Rb5PBr2 (P4/mmm) by r2SCAN meta-GGA => theoretical smallest direct gap 0.871 eV